DFT results

r²SCAN predicts that Sc2Si3Ge3 (C2/m) has a mean distance from Sc to its 10 nearest neighbours of 2.858 Å.